DFT results

SnGeC14 in Amm2 was studied in GFN1-xTB (tight binding), where its polycrystalline transverse sound velocity equals 6.920 km s⁻¹ and its elastic Debye temperature θD equals 1183 K.

Within DFT (r2SCAN), CuPt-ordered InGaAs2 in R3m is found to have a polycrystalline transverse sound velocity of 2.562 km s⁻¹ and an elastic Debye temperature θD of 287.6 K.

SiGe in I212121 was studied in DFT (PBEsol), where its polycrystalline transverse sound velocity equals 3.790 km s⁻¹ and its elastic Debye temperature θD equals 450.4 K.

hafnium germanate in Cmmm was studied in DFT (PBE), where its polycrystalline transverse sound velocity equals 3.657 km s⁻¹ and its elastic Debye temperature θD equals 538.1 K.